Zr2ON2 (space group Pnma); r2SCAN meta-GGA; average Bader volume of Zr: 10.3 Å³; average Bader volume of O: 11.6 Å³; average Bader volume of N: 12.1 Å³